First-principles data

HSEsol run on orthorhombic RbSnSb (space group Imm2) finished: volume = 35.4 Å³ per atom